intermetallic Au4In5Sn3 (space group Fmm2), V_Au^{0}, pure-element reservoirs, 24-atom supercell / DFT-PBEsol / defect formation enthalpy ΔH_f 1.09 eV